{"formula": "perovskite HoMnO3", "xc": "r2SCAN+U", "stiffness matrix element C44 [GPa]": 81.7, "stiffness matrix element C55 [GPa]": 82.4, "stiffness matrix element C66 [GPa]": 103}
{"formula": "Ce2NiIr", "sg": "No. 11", "xc": "r2SCAN meta-GGA", "average partial charge on cerium by Bader partitioning [e]": 1.27, "average partial charge on nickel by Bader partitioning [e]": -0.90, "average partial charge on iridium by Bader partitioning [e]": -1.64}